Simulation summary

aqueous-phase rupture of the Si–O linkage by the HF2⁻ ion in gallium silicate modeled as the cluster SiF3-OGa(OH)2(H2O) (3 further explicit waters, etchant at 1 mol/L, associative path) was studied in ωB97M-V/C-PCM//B3LYP-D4 (remark: this method missed its lab check; includes the metal's uptake of water; the metal may hold too few waters; forms with a further bridge, which can be much lower, were left out), where its G_rel of the 4th intermediate (adduct, 25 °C, separated reactants as reference) equals -22.1 kJ mol⁻¹, its Gibbs energy at 25 °C of the fifth transition state, in which the silicon–oxygen bond breaks, measured from the separate reactants equals -21.6 kJ mol⁻¹ and its relative Gibbs energy of the post-reaction complex (25 °C, separated reactants as zero) equals -25.6 kJ mol⁻¹.

Within ωB97M-V/C-PCM//B3LYP-D4, the aqueous-phase germanium–silicon bond oxidation of Ge(SiH3)2(OH)-SiH3 (a model cluster for SiGe) with H2O2 as the oxidant and F⁻ present (3 further explicit waters, etchant at 1 mol/L, its parts already together, multistep oxidation) (remark: this method missed its lab check) is found to have a Gibbs energy of the fourth intermediate relative to the separated reactants (with the bond broken and nothing in its place, 25 °C) of 23.7 kJ/mol, a Gibbs energy of the fifth transition state relative to the separated reactants (Ge-O forms, O-O breaks and 3 H transfers, 25 °C) of 58.2 kJ/mol and a relative Gibbs energy of the post-reaction complex (25 °C, separated reactants as zero) of -424.8 kJ mol⁻¹.